DFT results

Task: estimate the PBEsol ΔSCF on r2SCAN+rVV10 geometries result for a Si atom (in C2H6Si; bonded to 2 C, and to 2 O of the surface) of the adsorbed product of the step O-H* + O-SiMe2(NMe2)* → (O)2SiMe2* + HNMe2 (earlier: SiMe2(NMe2)2 binds at O-H and loses NMe2 as HNMe2) on a-InGaZnO4 with OH coverage of 6.9 nm⁻² (adsorbate coverage of 0.86 per nm²) (remark: not checked against measurements; one small patch, and a learned potential made the glass; the surface is metastable, as it has a lower form; the product may have lower forms).
Answer: core-level Si 2p3/2 binding-energy shift (relative to Si bonded to 2 N and 2 C in gaseous SiMe2(NMe2)2) -0.45 eV

Q: What does r2SCAN ΔSCF on r2SCAN+rVV10 geometries give for a Si atom (in C3H9Si; bonded to 3 C, and to N of the surface) of the adsorbed product of the step N-H* + SiMe3(NMe2) → N-SiMe3* + HNMe2 on NH2-terminated α-cristobalite SiO2(101) (4.9 NH2/nm²) (adsorbate coverage of 0.61 per nm²) (remark: not checked against measurements; one of several forms of this termination; the surface is metastable, as it has a lower form; the product may have lower forms)?
A: The core-level Si 2p3/2 binding-energy shift (relative to Si bonded to N and 3 C in gaseous SiMe3(NMe2)) is -0.88 eV, the initial-state part of the Si 2p3/2 shift (relative to Si bonded to N and 3 C in gaseous SiMe3(NMe2)) is -0.28 eV and the final-state (screening) part of the Si 2p3/2 shift (relative to Si bonded to N and 3 C in gaseous SiMe3(NMe2)) is -0.60 eV.

Task: estimate the HSE06 ΔSCF on r2SCAN+rVV10 geometries result for a Si atom (bonded to O and 3 C) of intact adsorbed SiMe3(OMe) on adsorbate-free Si(100) with buckled Si-Si dimers in a p(2×2) arrangement (adsorbate coverage of 0.85 per nm²) (remark: not checked against measurements; at best metastable, as a reacted form is lower).
Answer: core-level Si 2p3/2 binding-energy shift (relative to Si bonded to O and 3 C in gaseous SiMe3(OMe)) 0.75 eV

Q: What does HSE06 ΔSCF on r2SCAN+rVV10 geometries give for a Si atom (bonded to 2 H and 2 N, and to O of the surface) of intact adsorbed SiH2(NHtBu)2 on pristine α-Al2O3(0001) (adsorbate coverage of 0.73 per nm²) (remark: not checked against measurements; partly dissociated, with a bond stretched by over 18%; a bond of the surface opens)?
A: The core-level Si 2p3/2 binding-energy shift (relative to Si bonded to 2 H and 2 N in gaseous SiH2(NHtBu)2) is 0.38 eV.

Q: What does r2SCAN ΔSCF on r2SCAN+rVV10 geometries give for a Si atom (bonded to 3 C and Cl) of intact adsorbed SiMe3Cl on pristine ruthenium (0001) substrate (adsorbate coverage of 0.99 per nm²) (remark: not checked against measurements; at best metastable, as a reacted form is lower)?
A: The core-level Si 2p3/2 binding-energy shift (relative to Si bonded to 3 C and Cl in gaseous SiMe3Cl, after adding the adsorbate-free surface's work function) is -0.56 eV, the initial-state part of the Si 2p3/2 shift (relative to Si bonded to 3 C and Cl in gaseous SiMe3Cl, after adding the adsorbate-free surface's work function) is 1.40 eV and the final-state (screening) part of the Si 2p3/2 shift (relative to Si bonded to 3 C and Cl in gaseous SiMe3Cl, after adding the adsorbate-free surface's work function) is -1.96 eV.

Task: estimate the r2SCAN ΔSCF on r2SCAN+rVV10 geometries result for a Si atom (bonded to O and 3 C) of intact adsorbed SiMe3(OMe) on hydroxylated monoclinic HfO2(-111), with 2.3 terminal OH and 2.3 bridging OH per nm² (coverage 0.76 per nm²) (remark: not checked against measurements; at best metastable, as a reacted form is lower).
Answer: core-level Si 2p3/2 binding-energy shift (relative to Si bonded to O and 3 C in gaseous SiMe3(OMe)) 0.24 eV, initial-state part of the Si 2p3/2 shift (relative to Si bonded to O and 3 C in gaseous SiMe3(OMe)) 1.31 eV and final-state (screening) part of the Si 2p3/2 shift (relative to Si bonded to O and 3 C in gaseous SiMe3(OMe)) -1.07 eV

Task: estimate the r2SCAN ΔSCF on r2SCAN+rVV10 geometries result for a Si atom (in SiH; bonded to H, and to 3 Ir of the surface; one of 2 alike) of reacted Si2H6 (split into H2Si2 (on Ir) and 4 × H (on Ir)) on pristine iridium (111) substrate (adsorbate coverage of 0.98 per nm²) (remark: not checked against measurements; other products may be lower).
Answer: core-level Si 2p3/2 binding-energy shift (relative to Si bonded to 3 H and Si in gaseous Si2H6, after adding the adsorbate-free surface's work function) -1.21 eV, initial-state part of the Si 2p3/2 shift (relative to Si bonded to 3 H and Si in gaseous Si2H6, after adding the adsorbate-free surface's work function) 2.06 eV and final-state (screening) part of the Si 2p3/2 shift (relative to Si bonded to 3 H and Si in gaseous Si2H6, after adding the adsorbate-free surface's work function) -3.27 eV

Task: estimate the RPBE ΔSCF on r2SCAN+rVV10 geometries result for a Si atom (in SiH; bonded to H, and to 2 Ru of the surface) of reacted SiH3Cl (split into SiH (on Ru), 2 × H (on Ru) and Cl (on Al and Ru)) on pristine RuAl(110) (adsorbate coverage of 1.00 per nm²) (remark: not checked against measurements; other products may be lower).
Answer: core-level Si 2p3/2 binding-energy shift (relative to Si bonded to 3 H and Cl in gaseous SiH3Cl, after adding the adsorbate-free surface's work function) -4.15 eV